When the (0001) face of Pd3AuSn2Sb6 (palladium gold tin antimonide) (No. 148) (slab thickness = 11.3 Å) is calculated with DFT (r2SCAN), the average nearest-neighbor distance ⟨dNN⟩ is 2.694 angstrom, the geometric slab thickness excluding atomic radii is 9.670 angstrom and the minimum distance between any two atoms is 2.643 angstrom.

We ran DFT (PBEsol) on a slab cut parallel to the (10-10) plane of Ta2Nb intermetallic (approximately 12 Å thick, {211} in cubic notation, with zirconium replacing the outermost tantalum) and found that its calculated Eg is 0.00 eV.

We ran HSE06+D3(BJ) on Ga replacing Sn (next to 2 S and 4 Se) in Sn3Ti2S4Se6 (No. 1) (1 out of 6) and found that its calculated largest energy gap near the Fermi level is 0.581 eV and its calculated highest occupied to lowest unoccupied eigenvalue gap is 0.000 eV.

We ran DFT (PBEsol) on a sheet of Ga2TeS and found that its electron affinity χ is 4.18 eV.

We ran LAK on BaSrSi3 (Amm2) and found that its density of electronic states g(E) within roughly 0.4 eV on either side of the Fermi level is 0.426 states/eV per atom.

We ran hybrid DFT (HSE06) on trigonal potassium hexahydridosilicate(11-20) surface (slab thickness = 10.6 Å) and found that its calculated Eg is 2.42 eV.

We ran PET-OMat-S (machine-learned potential) on YMnPdSi2 (yttrium manganese palladium silicide) (No. 119) and found that its V/N is 16.7 Å³/atom.

When the (010) face of Co5PdNi6 intermetallic (No. 65) (slab thickness = 15.7 Å) is calculated with EAM (force field), the surface formation energy is 1.98 J/m².

We ran SOGGA on Cd replacing Cu (site 1 of 2) in Cu3BiSe4 (copper bismuth selenide) (No. 31) (1 out of 12) and found that its density of electronic states g(E) within roughly 0.4 eV on either side of the Fermi level is 0.604 states/eV per atom.

When LaPtI (lanthanum platinum iodide) (No. 164) is calculated with r2SCAN+rVV10 (remark: doubtful: it includes the strain energy of another functional's geometry), the formation enthalpy is -1.60 eV/atom.

We ran DFT (PBEsol) on the (010) face of Sc2PtPdGa4 intermetallic (No. 38) (slab thickness = 4.2 Å) and found that its surface formation energy is 1.56 J/m².

When the (11-20) surface of AgZnGa (P3m1) (8.8 Å film) is calculated with DFT (r2SCAN), the density of electronic states g(E) within roughly 0.2 eV on either side of the Fermi level is 0.286 states/eV per atom.

We ran DFT (r2SCAN) on Cd4LaLi intermetallic (No. 51) and found that its theoretical density is 7.129 g/cm^3, its average nearest-neighbor distance ⟨dNN⟩ is 2.825 angstrom, its length of lattice vector a is 8.444 angstrom, its lattice parameter b is 4.290 angstrom, its unit-cell edge length c is 7.658 angstrom and its average distance from Li to its 9 nearest neighbors is 2.832 angstrom.

When Ni9ZnSi2 (P4/mmm) is calculated with PBEsol+DMFT, the maximum dynamically screened moment of a d shell in the paramagnetic state is 0.201 Bohr magnetons and the maximum short-time (τ = 0) d-shell moment is 1.006 Bohr magnetons.

We ran PET-MAD-S 1.6 (machine-learned potential) on LaRh4In6 (I-42m) and found that its bulk elastic modulus is 104 GPa.

We ran DFT (r2SCAN) on Pt substituting for Pd in Cs2PdSb2 (C2/c) (1 in 6) and found that its length of lattice vector a is 7.678 angstrom, its lattice parameter b is 15.18 angstrom, its unit-cell edge length c is 6.869 angstrom, its average distance from the dopant site to its 4 nearest neighbors is 2.670 angstrom and its volume change per atom is -0.066 %.

We ran PBEsol+DMFT on CrIr3 (Pm-3m) and found that its maximum dynamically screened moment of a d shell in the paramagnetic state is 1.095 Bohr magnetons and its maximum short-time (τ = 0) d-shell moment is 2.310 Bohr magnetons.

We ran DFT (r2SCAN) on VGe2O6 (C2/c) and found that its Debye temperature from elastic wave velocities is 497.9 K.

We ran PET-OMat-S (machine-learned potential) on a neutral vacancy on the Te sublattice in TiHfSe2Te2 (No. 164) (pure-element reservoirs, 54-atom supercell) (remark: doubtful: it includes the strain energy of another functional's geometry) and found that its E_form is 2.05 eV.

We ran DFT (r2SCAN) on the (11-20) face of Cs2TcF6 (cesium technetium fluoride) (No. 164) (slab thickness = 12.4 Å) and found that its surface formation energy is 0.31 J/m².

We ran hybrid DFT (HSE06) on HfFe5 intermetallic (No. 216) and found that its density of electronic states g(E) within roughly 0.4 eV on either side of the Fermi level is 0.233 states/eV per atom, its spin polarization near EF is 25.85 % and its maximum local spin moment is 3.124 Bohr magnetons.

We ran DFT (LDA) on the (11-20) surface of FeCoNi3 (R3m) (4.9 Å film) and found that its total magnetic moment per atom is 1.30 μ_B/atom.

We ran DFT (r2SCAN) on a neutral vacancy on the Ir sublattice in TaIr2Cu intermetallic (No. 139) (32 atoms/cell) and found that its mean outward relaxation of the nearest neighbours around the defect is -0.031 angstrom and its largest displacement of a host atom is 0.073 angstrom.

We ran PBEsol+DMFT on Sb replacing Ni in V3Ni intermetallic (No. 223) (Sb doping level: 25%) and found that its maximum dynamically screened moment of a d shell in the paramagnetic state is 0.378 Bohr magnetons and its maximum short-time (τ = 0) d-shell moment is 1.932 Bohr magnetons.

When a sheet of ScSbSeTe2 (C2/m) (1 layer) is calculated with r2SCAN+D3(BJ)+SOC, the electron affinity χ is 4.19 eV.

We ran DFT (PBEsol) on neutral B in an interstitial position in Fe3Sn7 intermetallic (No. 229) (supercell of 40 atoms, under iron-rich conditions) and found that its E_form is 1.59 eV.

When a neutral vacancy on the Ti sublattice (6-fold site) in Ti2Te3 (titanium telluride) (No. 148) (30 atoms/cell) is calculated with DFT (PBEsol), the density of electronic states g(E) within roughly 0.4 eV on either side of the Fermi level is 0.648 states/eV per atom.

We ran PET-OMat-S (machine-learned potential) on Fe substituting for Pt in PtTe2 (P-3m1) (1 in 9) and found that its ΔE_sub is 1.00 eV.

When a neutral vacancy on the C sublattice (site 2 of 3) in ZrHfCN (No. 156) (pure-element reservoirs, 36-atom supercell) is calculated with DFT (r2SCAN), the E_form is 2.16 eV.

When PdZrWSe6 (palladium zirconium tungsten selenide) (No. 8) is calculated with r2SCAN+D3(BJ), the average layer spacing d_avg is 6.076 angstrom.

When the (11-20) face of ScAgSn intermetallic (No. 187) (slab thickness = 7.0 Å) is calculated with DFT (PBEsol), the absorptance of the freestanding film at 589 nm is 14.41 % and the absorptance of the freestanding film at 193 nm is 7.994 %.

We ran DFT (LDA) on Ru replacing Ge (6-fold site) in Ge3N4 (germanium nitride) (No. 141) (1 out of 12) (remark: doubtful: it includes the strain energy of another functional's geometry) and found that its ΔE_sub is 1.86 eV.